Calculations on polar orthorhombic (Pca21) HfO2 ((111) film at +2% biaxial strain, uniform polarization reversal with oxygen crossing the cation planes, through Pbcm) with GGA-PBEsol (remark: not checked against measurements) yield a switching barrier of 185.4 meV per formula unit and a spontaneous polarization (half the charge switched along c) of 70.9 μC/cm².